Simulation summary

Task: estimate the HSE06 hybrid DFT result for the barium calcium hydride Ba2CaH6 [Pnma].
Answer: calculated electronic band gap 3.5 eV

Q: What does HSE06 hybrid DFT give for the gadolinium zirconium oxide Gd2Zr2O7 [Cc]?
A: The calculated electronic band gap is 5.6 eV.

Q: What does HSE06 hybrid DFT give for Na3SbO [Cmc21]?
A: The calculated electronic band gap is 1.4 eV.

Q: What does HSE06 hybrid DFT give for the radium iridium phosphide RaIr2P2 [P3221]?
A: The calculated electronic band gap is 0.4 eV.

Q: What does evGW0 give for RbScAl4CTeSe5 [Cm]?
A: The calculated electronic band gap is 2.9 eV.

Q: What does HSE06 hybrid DFT give for W2TeSe3 [P63/mmc]?
A: The calculated electronic band gap is 1.6 eV.

Task: estimate the HSE06 hybrid DFT result for CsRbCd2BrCl5 [Pmc21].
Answer: calculated electronic band gap 3.1 eV

Q: What does HSE06 hybrid DFT give for LiCuZnSiS4 [Pc]?
A: The calculated electronic band gap is 3.7 eV.

Q: What does HSE06 hybrid DFT give for the strontium tungsten oxide SrWO4 [P21/c]?
A: The calculated electronic band gap is 6.3 eV.

Task: estimate the r2SCAN+rVV10 result for BeWO4N2 [P63mc].
Answer: calculated electronic band gap 5.2 eV

Task: estimate the HSE06 hybrid DFT result for LiZn8Be6AlS16 [P1].
Answer: calculated electronic band gap 4.5 eV

Task: estimate the HSE06 hybrid DFT result for TlGeCl3 [P212121].
Answer: calculated electronic band gap 4.2 eV